Computed values

formula	symmetry	measured	method	result
In3Sc2Au2Zn	P-4m2	-	r2SCAN	volumetric mass density 9.354 g cm⁻³; mean nearest-neighbour distance 2.956 Å; lattice parameter a 4.418 Å; length of lattice vector c 8.129 Å; avg. NN distance at the In site (14 neighbors) 3.206 Å
LiZrNO	Pmmn	-	HSE06	volumetric mass density 4.899 g cm⁻³; mean nearest-neighbour distance 2.142 Å; lattice parameter a 3.210 Å; b-axis length 4.299 Å; length of lattice vector c 6.297 Å; avg. NN distance at the Zr site (6 neighbors) 2.168 Å
hexagonal V2GeC	P6_3/mmc	density 6.5 g/cm³, a = 3.001, c = 12.25 Å (Cr2AlC type)	r2SCAN	volumetric mass density 6.597 g cm⁻³; mean nearest-neighbour distance 2.177 Å; lattice parameter a 3.001 Å; length of lattice vector c 12.04 Å; avg. NN distance at the V site (3 neighbors) 2.034 Å
tetragonal Pd2LaGeSi	I4mm	-	r2SCAN	volumetric mass density 7.968 g cm⁻³; mean nearest-neighbour distance 2.627 Å; lattice parameter a 4.337 Å; length of lattice vector c 10.03 Å; avg. NN distance at the Pd site (4 neighbors) 2.518 Å